First-principles data

Task: estimate the the learned potential PET-MAD, at its own relaxed structure and not DFT's result for RbPbCl3 (space group I4mm).
Answer: mean atomic volume of the MLFF-optimized structure 29.10 Å3/atom, formation energy from a machine learning potential at its own optimized geometries -1.623 eV atom⁻¹ and MLIP energy above competing phases (MLIP-relaxed structures) 145 meV per atom

Task: estimate the the learned potential PET-OMATPES, at its own relaxed structure and not DFT's result for GdTl8Ge (space group P4/nmm).
Answer: mean atomic volume of the MLFF-optimized structure 29.68 Å3/atom, formation energy from a machine learning potential at its own optimized geometries -0.124 eV atom⁻¹ and MLIP energy above competing phases (MLIP-relaxed structures) 63 meV per atom